{"formula": "HgNa₂S₃SiTe", "sg": "Cm, #8", "case": "fixed Ag₂HgSiS₃Te cell", "xc": "hybrid DFT (HSE06)", "calculated smallest direct gap [eV]": 2.080}
{"formula": "OPYZn", "sg": "R-3m, #166", "case": "+6.75% shear, axes [1-100] and [11-20]", "xc": "optB88-vdW", "calculated smallest direct gap [eV]": 1.135}
{"formula": "GeMg₂N₄Sn", "sg": "Pmn2₁, #31", "case": "-1.5% uniaxial deformation along [100], cell otherwise fixed", "xc": "DFT (PBEsol)", "calculated smallest direct gap [eV]": 1.499}
{"formula": "stannite-type AZTS", "xc": "GW (G0W0@r2SCAN)", "calculated smallest direct gap [eV]": 1.357}
{"formula": "PS2", "sg": "C2", "xc": "DSH", "calculated smallest direct gap [eV]": 3.403}
{"formula": "GeSbTe3", "sg": "R-3", "xc": "HSE06+D3(BJ)", "calculated smallest direct gap [eV]": 0.411}
{"formula": "CaSnO3", "sg": "C2/m", "xc": "GW (G0W0@r2SCAN)", "calculated smallest direct gap [eV]": 4.377}
{"formula": "BaMgRb₂Sb₂", "sg": "P-4m2, #115", "xc": "hybrid DFT (HSE06)", "calculated smallest direct gap [eV]": 1.360}
{"formula": "ZnAlAsS", "sg": "R3m", "xc": "LC-ωPBE", "calculated smallest direct gap [eV]": 6.970}
{"formula": "GeO₆Pd₂", "sg": "C2/m, #12", "xc": "r2SCAN+rVV10", "calculated smallest direct gap [eV]": 1.858}
{"formula": "CsTlHfF6", "sg": "P312", "xc": "HSEsol", "calculated smallest direct gap [eV]": 6.478}
{"formula": "SrLu2S2H4", "sg": "I4/mmm", "xc": "hybrid DFT (HSE06)", "calculated smallest direct gap [eV]": 2.758}
{"formula": "GaIn₂N₄Sc", "sg": "Cm, #8", "case": "+2% (100) biaxial strain, out-of-plane dimension fixed", "xc": "MS-B86bl", "calculated smallest direct gap [eV]": 1.347}
{"formula": "Cd2Zn2S3Te", "sg": "R3m", "case": "-3% biaxial strain in the (0001) plane, other dimensions held", "xc": "hybrid DFT (HSE06)", "calculated smallest direct gap [eV]": 0.417}
{"formula": "trigonal silver(I) dicyanamide", "sg": "P3₁21, #152", "xc": "hybrid DFT (HSE06)", "calculated smallest direct gap [eV]": 4.696}
{"formula": "Mg2GeO4", "sg": "Fd-3m", "case": "-1% biaxial strain in the (001) plane", "xc": "hybrid DFT (HSE06)", "calculated smallest direct gap [eV]": 5.328, "lab value": "Mg2GeO4 (spinel, Fd-3m): optical gap = 5.1 eV (film, spectroscopic ellipsometry)"}
{"formula": "Ga₂InSeTe₂", "sg": "Cm, #8", "case": "biaxially strained by -1.5% in the (001) plane", "xc": "HISS+SOC", "calculated smallest direct gap [eV]": 2.063}
{"formula": "FLaTe", "sg": "P6₃/mmc, #194", "xc": "HISS+SOC", "calculated smallest direct gap [eV]": 1.623}
{"formula": "O1-nickel(IV) oxide", "xc": "r2SCAN+D3(BJ)", "calculated smallest direct gap [eV]": 1.537}
{"formula": "HfSSe", "sg": "P3m1, #156", "case": "biaxially strained by -1.5% in the (0001) plane", "xc": "GW (G0W0@r2SCAN)", "calculated smallest direct gap [eV]": 2.626}
{"formula": "HgO₃Zn₂", "sg": "R-3m, #166", "xc": "DFT-LDA", "calculated smallest direct gap [eV]": 0.585}
{"formula": "Ga₂Ru", "sg": "Fddd, #70", "case": "at a pressure of 6 GPa", "xc": "hybrid DFT (HSE06)", "calculated smallest direct gap [eV]": 1.598}
{"formula": "MoS₆W₂", "sg": "Cm, #8", "case": "biaxially strained by -1.2% in the (001) plane", "xc": "DFT (r2SCAN)", "calculated smallest direct gap [eV]": 1.629}
{"formula": "BrF₂Rb", "sg": "R-3m, #166", "xc": "vdW-DF3-opt1", "calculated smallest direct gap [eV]": 2.817}